Computed values

YNiIn₂ (#63) / HSE06 / bulk modulus 87 GPa
Cs4FeO3 (P-1), Al substituting for Fe, 1 in 4 / r2SCAN+rVV10 / net spin moment of the cell 13 μB / largest spin moment on one atom 3.307 μB